Simulation summary

Within r²SCAN+rVV10, BaSiSe3 (P21/c) is found to have an electron density-of-states effective mass of 5.7 m₀, a 300 K effective density of conduction-band states N_C of 3.4e+20 cm⁻³, an energy separation to the next conduction band of 0.00 eV, an effective mass of a hole (m*_h) of 2.2 m₀, a m_h* (DOS) of 2.1 m₀ and a N_V (300 K) of 7.5e+19 cm⁻³. Within r2SCAN, CaBa3F8 (I4/mmm, no. 139) is found to have an electron density-of-states effective mass of 0.93 m₀, a 300 K effective density of conduction-band states N_C of 2.3e+19 cm⁻³, an energy separation to the next conduction band of 0.39 eV, an effective mass of a hole (m*_h) of 4.6 m₀, a m_h* (DOS) of 11 m₀ and a N_V (300 K) of 9.2e+20 cm⁻³.